{"compound": "β-Si3N4(0001) termination carrying 6.0 NH2 + 6.0 NH per nm²", "system": "surface N atom (bonded to H and Si, and to Ti of the adsorbate; accepting an H bond from N, donating an H bond to N; level with the adsorbate-free surface's top heavy atom) beside the adsorbed product of the step N-Ti(NMe2)3* + NH3 → N-Ti(NH2)(NMe2)2* + HNMe2 (earlier: Ti(NMe2)4 binds at N-H and loses NMe2 as HNMe2), coverage = 0.67/nm2", "method": "PBEsol ΔSCF on r2SCAN+rVV10 geometries", "remark": "its lab check passed, but had no case like this; the product may have lower forms", "N 1s XPS peak position on a binding-energy scale zeroed at the adsorbate-free surface's vacuum level and calibrated with one measured line [eV]": 400.55, "N 1s binding energy shift relative to the substrate peak [eV]": 0.00}
{"compound": "amorphous SiO2 with 4.1 OH groups/nm²", "system": "N atom (in a molecule with no bond to the surface; bonded to H and 2 C) of intact adsorbed pyrrole, coverage = 0.69/nm2", "method": "HSE06 ΔSCF on r2SCAN+rVV10 geometries", "remark": "its lab check passed, but had no case like this; one small patch, and a learned potential made the glass; the surface is metastable, as it has a lower form", "N 1s XPS peak position on a binding-energy scale zeroed at the adsorbate-free surface's vacuum level and calibrated with one measured line [eV]": 406.07}